a collision-limit estimate on ωB97M-V//PBE0-D3(BJ) gives the gas-phase reaction Ti(SiCl3)Cl3 → TiCl3 + SiCl3 (remark: not checked against measurements) a log10 of the upper limit to the high-pressure-limit rate constant (s⁻¹) at 200 °C of 2.1, a log10 of the upper limit to the high-pressure-limit rate constant (s⁻¹) at 300 °C of 5.2 and a log10 of the upper limit to the high-pressure-limit rate constant (s⁻¹) at 400 °C of 7.4.
ωB97M-V//ωB97X-D3(BJ) predicts that gas-phase ligand exchange between Hf(CH3O)4 and Si2H6 to form HfH(CH3O)3 and CH3OSiH2SiH3 (remark: not checked against measurements; the saddle lies below the separated products) has an enthalpy of the singlet transition state relative to the separated reactants at 298 K of 32.2 kJ/mol.
r²SCAN+rVV10 on rev-vdW-DF2 geometries gives an ordered monolayer of the amine C8H19N (R-NH2 → RNH2*, R = octyl) on pristine W(110) (remark: this kind of calculation missed its lab check) a SAM packing density with the lowest energy per adsorbate (3.54 vs 4.04 vs 4.72) of 3.54 molecules/nm².
HSE06 hybrid DFT predicts that Y5Ru2 (C2/c) (r2SCAN structure, axes b < c < a) has a ρ×λ figure of merit (constant mean free path, from the isotropic average of the conductivity tensor) of 33.6 ×10⁻¹⁶ Ω m².
r²SCAN with HSE06 band edges gives a hydrogen interstitial (H_i) in HfZrO4 (No. 4) (an ordered alloy) (remark: a lower state may be missing; the carriers may be the host's own; the host's gap may be too narrow; the carriers probably lie mostly on the host's atoms) a (+/−) CTL above the VBM of 3.91 eV and a (+/−) CTL below the CBM of 1.80 eV.
ωB97M-V//ωB97X-D3(BJ) (ωB97X-V for some structures) predicts that a reaction intermediate of WCl5 + AlH3 → WHCl4 + AlH2Cl (ligand exchange, gas phase) (doublet, with both the old and the new bonds, off the path) (remark: not checked against measurements; strong spin-orbit coupling is left out) has a H − H(separated reactants) at 298 K of -145.6 kJ/mol.
r²SCAN + Landauer transport predicts that the Σ61 (650)[001] symmetric tilt grain boundary in fcc Ir (remark: this method missed its lab check; may not be converged) has a Sharvin-corrected specific resistance of 0.247 fΩ m², a mean electron reflectance of 33.3 % and a conductance per area from the Landauer formula of 1.349 ×10¹⁵ S/m².
transition-state theory on PBE0-D3(BJ)//ωB97M-V predicts that the gas-phase reaction Hf(NiPr2)4 → HfH(NiPr2)3 + iPrN=CMe2 (remark: not checked against measurements) has a common logarithm of the unimolecular rate coefficient in the high-pressure limit (s⁻¹), 200 °C of -6.0, a common logarithm of the unimolecular rate coefficient in the high-pressure limit (s⁻¹), 300 °C of -2.7 and a common logarithm of the unimolecular rate coefficient in the high-pressure limit (s⁻¹), 400 °C of -0.4.
r2SCAN meta-GGA gives a substitutional oxygen dopant (O_Si) in c-Si (charge +1, C2v symmetry, atom: the defect's O, with 2 Si as neighbours) a highest local vibrational mode (LVM) frequency with only this atom allowed to move of 708 cm⁻¹, an Einstein wavenumber along the intermediate principal axis (all other atoms fixed) of 324 cm⁻¹ and a ν̃_E (softest axis, all other atoms fixed) of 225 cm⁻¹.
HSE06 hybrid DFT predicts that the adsorbed Au atom on suspended monolayer SnS with the puckered, black-phosphorus-like structure (remark: not checked against measurements) has a formation enthalpy of the neutral defect with respect to fcc Au of 1.67 eV.
rev-vdW-DF2 on r²SCAN+rVV10 geometries gives one bismuth atom on an unsupported, defect-free monolayer of 1H-WS2 (remark: not checked against measurements; assumes that the spin changes freely) a barrier to cross the sheet from its landing position of 8.56 eV.
rev-vdW-DF2 gives the band of the Si-N stretch of NH2 bonded to Si (mixed with the motion of the slab's own bonds; 2 modes per cell) at the reacting site before the step N-H* + SiMe3(NMe2) → N-SiMe2(NMe2)* + CH4 on β-Si3N4(0001) with 6.0 NH2/nm² and 6.0 NH/nm² (1.5 nm² cell) an average length of the stretching bonds of 1.741 Å.
HISS gives O vacancy with added S near the amorphous Al2O3/amorphous InGaZnO4 interface (0.6 Å into the amorphous Al2O3 from interface 1) (remark: one site in one model; a metastable level in HSE06; includes a wider rearrangement of the stack; the same calculation in HSE06 missed its lab check) a +2/+1 CTL referenced to the VBM of amorphous InGaZnO4 of 3.20 eV and a +1/0 CTL referenced to the VBM of amorphous InGaZnO4 of 2.09 eV.
ωB97M-V//ωB97X-D3(BJ) predicts that gaseous CH2=CMeCOOMe (name: methyl methacrylate) (remark: the ion is at best metastable) has an EA_ad of -0.14 eV.
r²SCAN+rVV10 + harmonic transition-state theory on rescaled r²SCAN geometries and vibrations gives O migration by the interstitial mechanism in TaN (P-6m2) (in the slowest direction, within the (001) plane) (remark: not checked against measurements; a lower path may have been missed; most of the impurity would be trapped at vacancies, so a measured diffusivity would be lower) a log₁₀ D (D in m²/s) at 100 °C of -73.1, a log₁₀ D (D in m²/s) at 400 °C of -43.0, a log₁₀ D (D in m²/s) at 800 °C of -29.1, an apparent activation energy of the diffusion coefficient at 400 °C of 5.01 eV and a log₁₀ of the diffusivity prefactor in m²/s at 400 °C of -5.6.
HSE06-D3(BJ)//r²SCAN+rVV10 predicts that the reaction Ti* + 2 AlCl3(g) → [2 Al in Ti's place, with 2 Cl adsorbed]* + TiCl4(g) at a top Ti atom (originally bonded to 5 O) on bare anatase TiO2(101) (1.55 nm² cell) (remark: not checked against measurements) has an energy change of the conversion reaction of -3.49 eV.